Simulation summary

Crystal; Symmetry; System; Theory; Remark; Result
amorphous SiO₂ surface with 4.1 OH nm⁻²; -; etch step (*O)2Si(OH)2 + HCl(g) → (*O)2SiCl(OH) + H2O(g) (HCl replacing OH), four-coordinate silicon site, initial bond distances to oxygen 1.60, 1.63, 1.64 and 1.64 Å, 1.45 nm² cell; r2SCAN+rVV10; "not checked against measurements; one patch of a glass that a learned potential made; one site of one small amorphous model; the surface is metastable, as it has a lower form"; "adsorption energy before reaction (negative if bound) -0.33 eV; ΔE (separated reactants → separated products) 0.32 eV; energy of the adsorbed product state with respect to the separated reactants 0.17 eV; energy change on desorption of the gaseous product 0.15 eV"
hexagonal Ti₂AlN; P6₃/mmc, no. 194; Coᵢ; RPBE on r2SCAN geometries; not checked against measurements; E_sol(Co) vs. bulk Co 1.25 eV
wurtzite GaN with Zn on 25% of the cation sites and Hf on 25% of the cation sites; -; stress-free, one quasi-random Ga24Zn12Hf12N48 cell; HSE; not checked against measurements; thickness-mode electromechanical coupling coefficient kt² 17.7 %
monoclinic ZrO₂; P2₁/c, no. 14; V_O, charge +1, spin 1/2, on the O site with 3 Zr at a mean 2.09 Å, about C1 symmetry, nucleus: O with 4 Zr at 2.10 to 2.28 Å, 4.98 Å from the atom with the most spin; HSE; -; "¹⁷O Fermi contact term -5.84 MHz; ¹⁷O axial hyperfine parameter b with A∥ = a + 2b -1.24 MHz; Voronoi spin population of the atom 0.008 electrons; s-orbital spin population in the atom's PAW sphere 0.001 electrons; p contribution to the site's PAW-sphere spin magnetisation 0.005 electrons"
gas-phase dissociative ionization e⁻ + PMe2(NEt2) → PMe(NEt2) + CH3⁺ + 2 e⁻; -; -; r2SCAN-D4//ωB97X-D3(BJ); not checked against measurements; thermochemical threshold at 0 K 12.78 eV
gas-phase reaction Nb(CH3O)5 → Nb(CH3O)3(HCHO) + CH3OH; -; -; transition-state theory on r2SCAN-D4//PBE0-D3(BJ) with Lindemann falloff; "the same calculation in ωB97M-V missed its lab check on main-group rates; the saddle lies below the separated products"; log10 k (s⁻¹) at 300 °C in 100 Pa N₂ -2.9
substitutional P on the Ru site at the Σ3 (111)[11̄0] symmetric tilt grain boundary of CsCl-type RuAl; -; most energetically favourable site, 1 impurity atom per 0.62 nm²; r²SCAN; -; "d_min(P-Ru) at the P solute 2.29 Å; d_min(P-Al) at the P solute 2.50 Å; atoms-in-molecules (AIM) charge of the P solute atom -1.15 e; Voronoi polyhedral volume of the P solute atom 13.3 Å³"
amorphous mixed oxide of indium, gallium and zinc in the atomic proportions 1:1:4; -; "O atom (neighbours Ga at 1.92 Å (which has 4 O), Zn at 1.94 Å (4 O), Zn at 1.99 Å (4 O), Zn at 2.06 Å (4 O); 2.96 Å from the defect) at interstitial H (charge -1; as H on metal; nearest metals Zn at 1.7 Å, In at 2.0 Å, Zn at 2.4 Å, Zn at 3.1 Å and Ga at 3.3 Å)"; r²SCAN; "such values missed their lab check; a learned potential made the glass; usually not the lowest form at this charge"; "NQCC C_Q for ¹⁷O 0.94 MHz; η (EFG) 0.73"
hexagonal VSi₂; P6₂22, no. 180; off-center C on the V site; r²SCAN; not checked against measurements; "defect formation energy relative to the lowest-energy C site at the V-rich limit where a native defect becomes spontaneous 3.81 eV; defect formation energy relative to the lowest-energy C site at the Si-rich limit where a native defect becomes spontaneous 0.02 eV; formation energy above that of the most favorable C site, for chemical potentials at the middle of their allowed range 1.78 eV"
aqueous-phase reaction in which H₂O₂ oxidizes the Si-H bond of a Si(SiH₃)(SnH₃)(OH)-H cluster used to model SiGeSn; -; etchant conc. 1 M, single-step oxidation, 3 added explicit H₂O; LC-ωPBE-D3(BJ)/SMD//B3LYP-D4; "this method missed its lab check; the change with temperature is unreliable; B3LYP-D4 and ωB97M-V disagree, so the saddle may be misplaced; a lower path may exist"; log₁₀(k_TST/s⁻¹) per bond (80 °C, [etchant] = 1 M) -15.9
gaseous SeF4⁻; -; doublet, anion of: selenium tetrafluoride; ωB97X-D3(BJ); -; "energy of zero-point vibrations 0.183 eV; harmonic wavenumber of the lowest-frequency vibration 120 1/cm; highest ν_harm 544 1/cm"
formation of the Al(NCO)₂⁺/NCO⁻ ion pair in electron collisions with free Al(NCO)₃ molecules; -; -; r2SCAN-D4//ωB97X-D3(BJ); not checked against measurements; thermochemical threshold at 0 K 9.51 eV
Si-I; -; Pt_Si, 1 × 10²⁰ cm⁻³ defects in the +1 charge state, 1 unpaired electron each, excluding scattering by free carriers; PBEsol (partly with r2SCAN force constants) + T-matrix and Boltzmann transport; "the same calculation in r2SCAN missed its lab check on dopants that give free carriers; leaves out scattering by the defect's spin or reorientation; rough, as its electronic state depends on the k-points"; "lattice contribution to thermal conductivity at room temperature including boundary scattering with Lb = 20 nm 10.4 W/m·K; lattice contribution to thermal conductivity at room temperature including boundary scattering with Lb = 100 nm 17.2 W/m·K; lattice contribution to thermal conductivity at room temperature including boundary scattering with Lb = 1000 nm 22.6 W/m·K"
h-BN; P6₃/mmc, no. 194; Ge_B; HSE; "the host's gap may be too narrow; this method missed its lab check"; "(+/0) thermodynamic transition level above the valence band edge 2.95 eV; (+/0) thermodynamic transition level below the conduction band edge 2.56 eV; (0/-) thermodynamic transition level above the valence band edge 3.35 eV; (0/-) thermodynamic transition level below the conduction band edge 2.17 eV"
cation-deficient wurtzite Al₀.₇₅Sc₀.₂₅N with 2.08% of cation sites vacant to compensate Zr on 6.25% of cation sites; -; (0001) film, εxx = εyy = +1%, single SQS cell (Al₃₂Sc₁₂Zr₃N₄₈); r²SCAN; not checked against measurements; √(C33^D/ρ) 8.64 km s⁻¹
(benzene)(1,3-cyclohexadiene)ruthenium adsorbed on hydroxylated monoclinic HfO2(-111), with 2.3 terminal OH and 2.3 bridging OH per nm²; -; non-dissociative adsorption, θ = 0.76 nm⁻²; ωB97M-V//r2SCAN+rVV10; not checked against measurements; E_slab+ads − E_slab − E_ads,free -1.04 eV
low-density non-crystalline InGaZnO₄ (mass density 5.24 g/cm³); -; "In atom (with a share of the trapped electrons; neighbours O at 2.29, 2.41 and 2.50 Å; nearest metal Zn at 3.04 Å; 2.51 Å from the defect) at interstitial H (charge -1; as a hydroxyl; nearest metals In at 2.5 Å, In at 2.7 Å, Zn at 2.8 Å, In at 2.8 Å and In at 3.1 Å)"; r²SCAN; "not checked against measurements; a learned potential made the glass; metals trap two of the electrons, and in HSE06 such forms are almost never as stable as charge +1; includes a lasting rearrangement of the glass; without the cell's charged background, about 0.2 eV higher per unit of positive charge; with the core hole its sign may differ"; "In 1s binding energy shift in the initial-state approximation, relative to the In mean in the pristine film 0.16 eV; change in the atom's initial-state In 1s binding energy on introducing the defect -0.21 eV"
2 QL α-In₂Se₃ film (AbBcA BaCcB from bottom to top, four-coordinate sides on the outside); -; stacking written from the bottom layer up, anion sites capitalized, field-effect doping with two symmetric gates, 300 K electronic temperature, no relaxation upon doping; r2SCAN+rVV10; "not checked against measurements; rough if the carriers fill a light pocket"; "EF − EV at p = 3×10¹³ cm⁻² 22 meV; EF − EV at p = 1×10¹³ cm⁻² 53 meV; EF − EV at p = 0.3×10¹³ cm⁻² 84 meV; μ − E_CBM at an areal electron density of 0.3×10¹³ cm⁻² 49 meV; μ − E_CBM at an areal electron density of 1×10¹³ cm⁻² 122 meV; μ − E_CBM at an areal electron density of 3×10¹³ cm⁻² 326 meV"
regular Zn-O bonding site near the all-amorphous interface of Al₂O₃ on InGaZn₄O₇; -; 0.2 Å into the amorphous Al2O3 from interface 1, total charge 0, reaction: Zn-O + H2O → Zn-OH + H-O; r2SCAN+rVV10; "one path at one site in one model; not checked against measurements"; "forward reaction barrier 1.39 eV; reverse barrier 1.29 eV; total-energy change from initial to final state 0.10 eV"
the reaction Si3H8* → SiH3SiH2* + SiH3* on Co/Si-terminated CoSi(100); -; -; rev-vdW-DF2; "this method missed its lab check; it probably has a faster way to split"; transition-state energy referenced to the vapor-phase reactant -3.07 eV
CoCl2(10-14); -; reaction Co* + 2 Cl* + NH3(g) → Co vacancy + CoCl2(NH3)(g) at a top Co atom (originally bonded to 5 Cl), 1.49 nm² cell; RPBE//r2SCAN+rVV10; not checked against measurements; overall reaction energy per removed atom -0.03 eV
a-Si₃N₄ with 4.3×10¹⁴ cm⁻² NH₂ and 4.3×10¹⁴ cm⁻² NH versus a-SiO₂ with 4.1×10¹⁴ cm⁻² OH; -; "initial uptake of HfCl4 after the inhibitor trimethoxy(propyl)silane (100 Pa; a full layer wherever it stays), precursor supplied at 10 Pa"; transition-state theory on ωB97M-V//r2SCAN+rVV10 (no better than guessing on published processes); "r2SCAN+rVV10 missed its lab check on sticking probabilities; first steps on ideal surfaces, not a film's selectivity; one patch of a glass that a learned potential made; the slab has a lower form; this approach missed its lab check on selectivity; uptake on Si3N4 may be too high"; "log10 of the ratio of the uptake rate on Si₃N₄ to that on SiO₂ at 150 °C 0.0; log10 of the ratio of the uptake rate on Si₃N₄ to that on SiO₂ at 250 °C 0.0; log10 of the ratio of the uptake rate on Si₃N₄ to that on SiO₂ at 350 °C 0.0"
the gas-phase reaction [Ge(NEt2)2]2 → 2 Ge(NEt2)2; -; -; PBE0-D3(BJ); not checked against measurements; "enthalpy of dissociation at 298 K 68.4 kJ/mol; reaction entropy change at 298 K, 1 bar 231 J/(mol K)"
the gas-phase dissociative ionization e⁻ + BMe3(NCMe) → BMe2(NCMe) + CH3⁺ + 2 e⁻; -; NCMe: acetonitrile; PBE0-D3(BJ)//ωB97X-D3(BJ); not checked against measurements; thermochemical threshold at 0 K 12.44 eV